Within vdW-DF-cx, Si substituting for C in Hf2ZnC [P63/mmc] (1 in 8) is found to have a DOS near E_F (about ±0.4 eV) of 0.619 states/eV per atom.
Within r2SCAN, Mn substituting for Fe (site 1 of 3) in Ni₃Co₂Fe₃ [P4mm, tetragonal] (8.33% Mn) is found to have a DOS near E_F (about ±0.4 eV) of 0.814 states/eV per atom, a spin polarization near the Fermi level of -67.82 %, a total magnetic moment per cell of 55.88 Bohr magnetons and a maximum local spin moment of 3.212 Bohr magnetons.
A neutral O vacancy (next to 1 Ni and 2 Pt) in a sheet of Pt3NiO8 (36-atom cell) was studied in HSE06, where its CBM depth below vacuum equals 6.76 eV.
Within HISS+SOC, the (010) face of Ga₄InNAs₄ [Cm, monoclinic] (3.9 Å film) is found to have a calculated band gap of 2.82 eV.
Within HSE06, In₈ZnAg₃ [Pm3̄m, cubic] is found to have a DOS near E_F (about ±0.4 eV) of 0.344 states/eV per atom.
Mo substituting for Ta in WTaTi [P3m1, trigonal] (1 in 9) was studied in r²SCAN+rVV10, where its DOS near E_F (about ±0.4 eV) equals 1.042 states/eV per atom.
Sn substituting for Pb (4-fold site) in Pb₇F₁₂Br₂ [P6̄, hexagonal] (1 in 14) was studied in HSE06, where its calculated largest spacing between adjacent energy levels near the Fermi level equals 4.594 eV and its calculated occupied-unoccupied gap equals 4.594 eV.
Within optB86b-vdW, neutral interstitial Zr in Pd₄TiZrHfAs₄ [P1, triclinic] (33-atom cell, from the pure elements) (remark: doubtful: it includes the strain energy of another functional's geometry) is found to have an energy of formation of -1.70 eV.
Al substituting for In (site 4 of 6) in ordered InP₀.₅Sb₀.₅ [Pm, monoclinic] (1 in 12) was studied in r2SCAN, where its unit cell dimension a equals 6.175 Å, its unit-cell parameter b equals 4.382 Å, its c lattice constant equals 13.13 Å, its average distance from the impurity site to the 4 nearest atoms equals 2.533 Å and its atomic volume change ΔΩ/Ω_0 equals -1.761 %.
Within HISS, the (110) surface of WSi [P4/nmm] (11.2 Å film) is found to have a DOS near E_F (about ±0.2 eV) of 0.277 states/eV per atom.
Within PBEsol, a (11-20) film of Sc2SnN (about 10 Å thick (on the ordered crystal's own axes), with Al for the outermost Sc) is found to have a calculated band gap of 0.00 eV.
AgRh₅La₈ [I4̄, tetragonal] was studied in r²SCAN-L, where its DOS near E_F (about ±0.4 eV) equals 0.662 states/eV per atom.
Ir substituting for Si in 1T-SiTe2 [P-3m1] (1 in 9) was studied in HSE06, where its DOS near E_F (about ±0.4 eV) equals 0.246 states/eV per atom.
Within HSE06, Ni substituting for Cu in Cu₂Ba₂SSe₂ [C2/m, monoclinic] (1 in 8) is found to have a calculated largest spacing between adjacent energy levels near the Fermi level of 1.677 eV, a calculated occupied-unoccupied gap of 1.677 eV, a total magnetic moment per cell of 1 Bohr magnetons and a maximum local spin moment of 0.944 Bohr magnetons.
Within N12, the (11-20) surface of LaAuAs [P63/mmc] (8.8 Å film) is found to have a DOS near E_F (about ±0.2 eV) of 0.738 states/eV per atom.
Ba2Sr3Ga5Sn [P-6m2] was studied in PBEsol, where its DOS near E_F (about ±0.4 eV) equals 0.382 states/eV per atom.
A sheet of PH4I [P4/nmm] (1 layer) was studied in rVV10, where its cleavage energy equals 0.54 J/m2.
The (010) face of Ba₆PN₂ [C2/m, monoclinic] (6.2 Å film) was studied in HSE06, where its calculated band gap equals 0.00 eV.
Within DD-r²SCANH, SnPb₅S₅Se [P3m1, trigonal] is found to have a calculated largest spacing between adjacent energy levels near the Fermi level of 0.731 eV and a calculated occupied-unoccupied gap of 0.731 eV.
Within SevenNet-0 (machine-learned potential), Zr₄AsSe₃S₂ [C2/m, monoclinic] is found to have a volume of 23.4 Å³ per atom.
The (100) face of CuUBa₂O₆ [I4/m, tetragonal] (11.4 Å film) was studied in PBEsol, where its maximum local spin moment equals 0.552 Bohr magnetons.
CaCs₂Cl₄ [I4/mmm, tetragonal] was studied in r2SCAN, where its calculated band gap equals 5.79 eV.
The (101) face of AgLaOSe [P4/nmm, tetragonal] (11.2 Å film) was studied in r²SCAN+D3(BJ)-ATM, where its surface energy σ equals 0.95 J/m2.
Within optB86b-vdW, AuZr₂HfN [P4/mmm, tetragonal] is found to have a DOS near E_F (about ±0.4 eV) of 0.656 states/eV per atom and a ΔH_mix relative to Hf₃AuN (Pm3̄m) and Zr₃AuN (Pm3̄m) of -0.619 meV atom⁻¹.
YNa₂KBr₃Cl₃ [P1, triclinic] was studied in PBEsol, where its volume equals 30.1 Å³ per atom.
A film with its surfaces parallel to the (001) planes of Ni₂Co₅ (about 11 Å thick ({210} on the underlying cubic axes), with Fe for the outermost Co) was studied in HSE06 (remark: doubtful: the run may have ended in a false, metastable or unconverged electronic or spin state), where its magnetic moment equals 1.80 μ_B/atom.
SnPtMg₄ [R3̄m, rhombohedral] was studied in HSE06, where its DOS near E_F (about ±0.4 eV) equals 0.345 states/eV per atom.
Within vdW-DF2, Ga substituting for Co in ZrCo₂Si₂ [I4/mmm, tetragonal] (1 in 10) is found to have a DOS near E_F (about ±0.4 eV) of 0.593 states/eV per atom.
Pd₆PtMo₂ [C2/m, monoclinic] was studied in r2SCAN, where its unit cell dimension a equals 11.73 Å, its unit-cell parameter b equals 3.936 Å, its c lattice constant equals 6.169 Å, its theoretical density equals 12.61 g/cm3, its mean NN distance equals 2.696 Å and its β angle of the conventional unit cell equals 108.6 °.
Ta substituting for Ti in Cu₂Ti [Fd3̄m, cubic] (1 in 8) was studied in HSE06, where its DOS near E_F (about ±0.4 eV) equals 0.460 states/eV per atom, its spin polarization near the Fermi level equals -5.72 % and its maximum local spin moment equals 1.671 Bohr magnetons.
Rh substituting for In in InS [Pnnm, orthorhombic] (1 in 16) was studied in r2SCAN, where its energy of substitution equals 1.48 eV.
A film with its surfaces parallel to the (001) planes of ZrO₂ (about 8 Å thick) was studied in PBE0@PBE, where its calculated smallest valence-to-conduction band gap at the same k-point equals 6.548 eV.